With HSE06, we obtain for Gd_Y (15-fold site) in Mn5Si3-type Y5Si3 (1 in 20) (remark: doubtful: it includes the strain energy of another functional's geometry) a substitution energy of 0.2 eV. With SevenNet-l3i5 (machine-learned potential), we obtain for Pb_Al in cubic RuFeAl2 [Fm-3m] (1 in 16) a substitution energy of 3.0 eV. With PBEsol, we obtain for Cr substituting for Co in CoPtF6 [R-3] (1 in 4) a substitution energy of -2.3 eV. With HSE06, we obtain for Pt_Pd in 1T-PdSe2 (1 in 9) (remark: doubtful: it includes the strain energy of another functional's geometry) a substitution energy of -0.5 eV. With HSE06+D3(BJ), we obtain for Sc_Zr in monoclinic ordered Zr0.5Ti0.5Se2 [P2/m] (1 in 4) a substitution energy of 0.0 eV. With LDA, we obtain for Se_Cl in orthorhombic CdSnSCl2 [Cmcm] (1 in 12) (remark: doubtful: it includes the strain energy of another functional's geometry) a substitution energy of 2.2 eV. With HSE06, we obtain for Pd substituting for Pt in ZrPtIn5 [P4/mmm] (1 in 4) (remark: doubtful: it includes the strain energy of another functional's geometry) a substitution energy of 0.1 eV. With PET-OMat-S (machine-learned potential), we obtain for In_Al (site 6 of 9) in trigonal Pt4Cu2Al9 [P3m1] (1 in 27) a substitution energy of 0.8 eV.